hexagonal ScTiB4 [No. 191], temperature: 1600
functional: PET-MAD, by classical dynamics at 300 K
linear CTE at 300 K (MD, universal potential): 11.9 10⁻⁶/K